First-principles data

bare Pt(111), reaction [C6H15O3Si]* + Ru(tmm)(CO)3 → [C6H15O3Si]Ru(tmm)(CO)2* + CO (Ru(tmm)(CO)3 = tricarbonyl(trimethylenemethane)ruthenium) at a full inhibitor layer of trimethoxy(propyl)silane (bound by Si(nPr)(OMe)3 → SiC6H15O3* + ½ H2; 1.8 per nm²), 1.67 nm² cell
functional: r2SCAN+rVV10
remark: an unconfirmed saddle
partial charge of the reacting O atom at the transition state from Bader analysis: -1.38 e
partial charge of the reacting Ru atom at the transition state from Bader analysis: 0.89 e
partial charge of the reacting C atom at the transition state from Bader analysis: 1.12 e

amorphous SiO₂ surface bearing 4.1 OH groups per nm², reaction [C4H10O3P]* + Mo(cht)(CO)3 → [C4H10O3P]Mo(cht)(CO)2* + CO (Mo(cht)(CO)3 = tricarbonyl(cycloheptatriene)molybdenum) at a full inhibitor layer of butylphosphonic acid (bound by BuPO3H2 + OH* → PC4H10O3* + H2O; 3.4 per nm²), less one molecule per cell,, 1.45 nm² surface unit cell
functional: r2SCAN+rVV10
remark: an unconfirmed saddle; one patch of a glass that a learned potential made; the slab has a lower form
partial charge of the reacting O atom at the transition state from Bader analysis: -1.53 e
partial charge of the reacting Mo atom at the transition state from Bader analysis: 1.48 e
partial charge of the reacting C atom at the transition state from Bader analysis: 1.08 e

hydroxylated monoclinic HfO₂(-111) surface with terminal and bridging OH densities of 2.3 and 2.3 nm⁻², respectively, reaction OH* + EtSH → SEt* + H2O (surface group's replacement), surface cell area 1.31 nm²
functional: r2SCAN+rVV10
QTAIM (Bader) charge of the reacting O atom at the transition state: -1.22 e
QTAIM (Bader) charge of the reacting S atom at the transition state: -0.44 e
QTAIM (Bader) charge of the reacting H atom at the transition state: 0.38 e

amorphous TiO₂ surface bearing 4.1 OH groups per nm², reaction O-H* + SiMe3(NMe2) → O-SiMe3* + HNMe2 (SiMe3(NMe2) = (dimethylamino)trimethylsilane), 1.46 nm² surface unit cell
functional: r2SCAN+rVV10
remark: one patch of a glass that a learned potential made
partial charge of the reacting O atom at the transition state from Bader analysis: -1.11 e
partial charge of the reacting H atom at the transition state from Bader analysis: 0.44 e
partial charge of the reacting Si atom at the transition state from Bader analysis: 2.98 e
partial charge of the reacting N atom at the transition state from Bader analysis: -1.28 e

amorphous Al₂O₃ surface bearing 7.2 OH groups per nm², reaction O-H* + MoOF4 → O-MoOF3* + HF at a full inhibitor layer of acetylacetone (enol) (bound by Hacac + OH* → C5H7O2* + H2O; 3.6 per nm²), less one molecule per cell,, 1.11 nm² surface unit cell
functional: r2SCAN+rVV10
remark: one patch of a glass that a learned potential made; the slab has a lower form
partial charge of the reacting O atom at the transition state from Bader analysis: -1.24 e
partial charge of the reacting H atom at the transition state from Bader analysis: 0.66 e
partial charge of the reacting Mo atom at the transition state from Bader analysis: 2.97 e
partial charge of the reacting F atom at the transition state from Bader analysis: -0.77 e

amorphous Si2N2O with 1.7 NH2, 3.4 OH and 3.4 NH per nm², reaction O-H* + MoO2Cl2 → O-MoO2Cl* + HCl at a full inhibitor layer of (dimethylamino)trimethylsilane (bound by SiMe3(NMe2) + H* → SiC3H9* + C2H7N; 2.5 per nm²), 1.18 nm² cell
functional: r2SCAN+rVV10
remark: one patch of a glass that a learned potential made; the slab has a lower form
partial charge of the reacting O atom at the transition state from Bader analysis: -1.40 e
partial charge of the reacting H atom at the transition state from Bader analysis: 0.49 e
partial charge of the reacting Mo atom at the transition state from Bader analysis: 2.56 e
partial charge of the reacting Cl atom at the transition state from Bader analysis: -0.54 e

native copper oxide modeled as Cu₂O(100) with 5.6 bridging OH nm⁻², reaction Ru(acac)2(CO)2 → Ru(acac)2(CO)* + CO (Ru(acac)2(CO)2 = bis(acetylacetonato)dicarbonylruthenium), 1.43 nm² surface unit cell
functional: r2SCAN+rVV10
partial charge of the reacting O atom at the transition state from Bader analysis: -1.19 e
partial charge of the reacting Ru atom at the transition state from Bader analysis: 1.36 e
partial charge of the reacting C atom at the transition state from Bader analysis: 1.00 e

a-MoO₃ with 4.1 OH/nm² (Mo native oxide model), reaction Ru(tmm)(CO)3 → Ru(tmm)(CO)2* + CO (Ru(tmm)(CO)3 = tricarbonyl(trimethylenemethane)ruthenium) at a full inhibitor layer of 3-hexyne (bound by hexyne + H* → C6H11*; 2.7 per nm²), less one molecule per cell,, 1.46 nm² surface unit cell
functional: r2SCAN+rVV10
remark: an unconfirmed saddle; one patch of a glass that a learned potential made
partial charge of the reacting O atom at the transition state from Bader analysis: -0.84 e
partial charge of the reacting Ru atom at the transition state from Bader analysis: 0.86 e
partial charge of the reacting C atom at the transition state from Bader analysis: 1.18 e

amorphous WO3 with 4.1 OH per nm² (a model of tungsten's native oxide), reaction RuCpEt(CO)2 → Ru(C5H5)Et(CO)* + CO (RuCpEt(CO)2 = dicarbonyl(cyclopentadienyl)(ethyl)ruthenium), 1.46 nm² cell
functional: r2SCAN+rVV10
remark: may be too low, as electrons probably enter the slab's coarsely sampled conduction band; one patch of a glass that a learned potential made
partial charge of the reacting O atom at the transition state from Bader analysis: -1.00 e
partial charge of the reacting Ru atom at the transition state from Bader analysis: 0.98 e
partial charge of the reacting C atom at the transition state from Bader analysis: 1.07 e

amorphous Ta₂O₅ surface bearing 4.7 OH groups per nm², reaction RuCpEt(CO)2 → Ru(C5H5)Et(CO)* + CO (RuCpEt(CO)2 = dicarbonyl(cyclopentadienyl)(ethyl)ruthenium), 1.27 nm² surface unit cell
functional: r2SCAN+rVV10
remark: one patch of a glass that a learned potential made; the saddle may be that of another motion; the slab has a lower form
partial charge of the reacting O atom at the transition state from Bader analysis: -1.23 e
partial charge of the reacting Ru atom at the transition state from Bader analysis: 0.79 e
partial charge of the reacting C atom at the transition state from Bader analysis: 1.16 e

bare C54-TiSi2(001), reaction [C4H9O3P]* + Ru(tmm)(CO)3 → [C4H9O3P]Ru(tmm)(CO)2* + CO (Ru(tmm)(CO)3 = tricarbonyl(trimethylenemethane)ruthenium) at a full inhibitor layer of butylphosphonic acid (bound by BuPO3H2 → PC4H10O3* + H*; 3.8 per nm²), 1.57 nm² cell
functional: r2SCAN+rVV10
remark: the slab has a lower form
partial charge of the reacting O atom at the transition state from Bader analysis: -1.53 e
partial charge of the reacting Ru atom at the transition state from Bader analysis: 0.85 e
partial charge of the reacting C atom at the transition state from Bader analysis: 1.18 e